Task: estimate the r2SCAN result for monoclinic Ho1 O6 Rb3 Tm2 [C2/m, monoclinic].
Answer: O 2p PDOS per atom integrated over occupied states 5.1 and band center ε_2p − E_VBM of occupied O states -1.12 eV

Q: What does r2SCAN give for orthorhombic Ag3 Zn5 [Cmmm, orthorhombic]?
A: The R(450 nm) is 75 %, the R(550 nm) is 76 %, the R(633 nm) is 78 % and the R(650 nm) is 78 %.

Task: estimate the r2SCAN+rVV10 result for monoclinic Ba1 Ga1 S4 Sb1 [P21/m, monoclinic].
Answer: splitting of the top two valence bands 0.02 eV

Task: estimate the r2SCAN+U shifted to the HSE06 gap result for trigonal Ca1 Fe1 O6 Pu1 [P-31c, trigonal].
Answer: n_∞ 2.27, high-frequency dielectric constant 5.14, refractive index at 589 nm 2.45, static electronic birefringence 0.268, Δn(589 nm) 0.369 and constringence 5.9

Q: What does r2SCAN+rVV10 give for monoclinic As6 Ba3 Pa2 Pu1 [C2/m, monoclinic]?
A: The J_s is 0.18 T and the spin polarization at E_F is 64 %.

Task: estimate the r2SCAN result for CaY2Cu6 [P6/mmm].
Answer: ratio of absorption cross-section to particle volume for a small sphere suspended in water at wavelengths of 400 to 700 nm 26 μm²/μm³ and ratio of absorption cross-section to particle volume for a small sphere suspended in water at wavelengths of 700 to 1350 nm 4.4 μm²/μm³

Q: What does r2SCAN give for TiCo3P2 [C2/m]?
A: The maximum spin moment within an atomic sphere is 0.55 μB.

Task: estimate the r2SCAN result for NiRu4Ir [Amm2].
Answer: elastic constant C11 633 GPa, elastic constant C12 187 GPa, elastic constant C13 188 GPa, elastic constant C22 581 GPa, elastic constant C23 200 GPa and elastic constant C33 567 GPa

Task: estimate the r2SCAN result for tetragonal Fe1 Ge1 Rh1 [P4/nmm, tetragonal].
Answer: average Bader charge of Fe 0.34 e, average Bader charge of Rh -0.38 e and average Bader charge of Ge 0.05 e

Q: What does r2SCAN+rVV10 give for the 155Gd Mössbauer spectrum of Gd3MnI3 [P21/m]?
A: The average isomer shift relative to the SmPd3 source is 0.36 mm/s.

Q: What does r2SCAN give for tetragonal Ga5 Yb1 [I4/mmm, tetragonal]?
A: The formation energy from the elements is -0.4 eV per atom.

Q: What does r2SCAN+rVV10 give for monoclinic Bi1 Rh1 Sr1 [P21/m, monoclinic]?
A: The ε″ (interband, 3 eV) is 8.0 and the ε″ (interband, 5 eV) is 6.0.

Q: What does r2SCAN give for monoclinic Au1 Ba2 In3 [Cm, monoclinic]?
A: The mean Bader basin volume V_Bader of Ba is 29.0 Å3, the mean Bader basin volume V_Bader of Au is 33.6 Å3 and the mean Bader basin volume V_Bader of In is 31.7 Å3.

Task: estimate the r2SCAN+rVV10 result for Sc4BiSb2Te [P2/m].
Answer: mean Bader basin volume V_Bader of Sc 12.4 Å3, mean Bader basin volume V_Bader of Bi 39.7 Å3, mean Bader basin volume V_Bader of Sb 38.4 Å3 and mean Bader basin volume V_Bader of Te 38.4 Å3

Q: What does r2SCAN+U+rVV10 give for monoclinic Br4 Co1 Mg1 [C2/m, monoclinic]?
A: The V/N is 26 Å^3/atom.

Task: estimate the r2SCAN result for tetragonal Ba1 Cu2 F8 [I422, tetragonal].
Answer: total magnetic moment per atom 0.0 μB/atom

Q: What does r2SCAN give for Ti2Cr4Al3C3 [C2/c]?
A: The average Bader charge of Ti is 1.46 e, the average Bader charge of Cr is 0.62 e, the average Bader charge of Al is -0.13 e and the average Bader charge of C is -1.67 e.

Task: estimate the r2SCAN result for tetragonal Co2 Ni1 Si1 [I-4m2, tetragonal].
Answer: ε″ (interband, 0.5 eV) 44, ε″ (interband, 0.75 eV) 29, ε″ (interband, 1 eV) 27, ε″ (interband, 1.25 eV) 31, ε″ (interband, 1.5 eV) 27 and ε″ (interband, 2 eV) 28

Task: estimate the HSE06 result for monoclinic Br4 K1 Ni1 Rb1 [P21/m, monoclinic].
Answer: magnitude of the largest Ni magnetic moment within atomic spheres 1.65 μB

Task: estimate the r2SCAN+rVV10 result for C13H17N3O4 [P-1].
Answer: nearest-neighbour bond length d(H–N) 1.06 Å, nearest-neighbour bond length d(C–H) 1.08 Å, nearest-neighbour bond length d(C–O) 1.22 Å, d_NN(C–C) 1.34 Å and nearest-neighbour bond length d(C–N) 1.38 Å

Q: What does r2SCAN+U give for orthorhombic Am1 Cu3 O7 Ra1 Sr1 [Pmm2, orthorhombic] (remark: One compound that might be among its lowest competing phases, Ra8Sr2Cu15Am5O35 (structure by analogy, space group Pmm2, with 65 atoms in its primitive cell), went uncalculated, so the energy above the hull may be too low)?
A: The E_above_hull is 88 meV/atom.

Task: estimate the r2SCAN result for Sr2Rh4IrSb3 [P-4m2].
Answer: Sb 5p PDOS per atom integrated over occupied states 3.6 and mean energy of the filled antimony 5p states measured from the Fermi level -3.88 eV

Task: estimate the r2SCAN result for Ca4Pd2N [I4/mmm].
Answer: average Bader charge of Ca 1.36 e, average Bader charge of Pd -1.72 e and average Bader charge of N -1.98 e

Task: estimate the r2SCAN result for rhombohedral La1 Rh9 Sr2 [R-3m, rhombohedral].
Answer: d_NN(Rh–Rh) 2.59 Å, nearest-neighbour bond length d(La–Rh) 3.09 Å and nearest-neighbour bond length d(Sr–Rh) 3.13 Å

Q: What does r2SCAN give for trigonal Cd1 O6 Pt1 Sb1 [P-31c, trigonal]?
A: The J_s is 0.10 T and the spin polarization at E_F is -91 %.

Q: What does r2SCAN shifted to the HSE06 gap give for rhombohedral Ag1 Cs2 F12 Tl3 [R-3m, rhombohedral]?
A: The calculated offset of the absorption onset above the band gap is 0.45 eV, the photon energy at which the direct absorption coefficient reaches 10 μm⁻¹ is 5.81 eV, the direct contribution to the absorption coefficient at 589 nm is 0.00 per μm and the ideal solar cell efficiency for a 0.5 μm thick absorber with direct absorption only is 5.6 %.

Task: estimate the r2SCAN result for cubic Ru1 Zn7 [Fm-3m, cubic].
Answer: average Bader charge of Ru -0.57 e and average Bader charge of Zn 0.08 e

Q: What does HSE06 give for triclinic C24H18Cl4Mn2N12 [P-1, triclinic]?
A: The calculated electronic band gap is 2.5 eV.

Task: estimate the r2SCAN result for rhombohedral P4 Sb1 Y5 [R-3m, rhombohedral].
Answer: nearest-neighbour bond length d(Y–P) 2.82 Å and nearest-neighbour bond length d(Y–Sb) 3.08 Å

Task: estimate the r2SCAN result for iridium-193 Mössbauer spectra of tetragonal Co1 Ir4 V5 [P4/mmm, tetragonal].
Answer: site-averaged isomer shift δ_IS (rel. to Ir metal) 1.31 mm/s

Q: What does r2SCAN give for tetragonal Nb2 W1 [I4/mmm, tetragonal]?
A: The Nb 4d partial density of states at the Fermi level per eV per Nb atom is 0.84 and the W 5d partial density of states at the Fermi level per eV per W atom is 0.84.

Q: What does r2SCAN give for SrTcO4F [C2/m]?
A: The formation energy from the elements is -2.4 eV per atom.